{"compound": "β-silicon nitride", "system": "O_{N} center, N 2c site on the threefold axis, -1 charge state", "method": "DFT (r2SCAN)", "oxygen–silicon separation (2 closest Si atoms neighbouring O or its initial position) [Å]": 1.63, "spring constant for stretching between oxygen and each of the 2 closest silicon atoms adjacent to it or to its initial position [eV/Å²]": 22.6, "d(O–Si) for the 3rd closest Si neighboring O or its starting site [Å]": 3.43, "O–Si stretching force constant for the 3rd nearest Si among the neighbors of O and of its initial site [eV/Å²]": -0.5}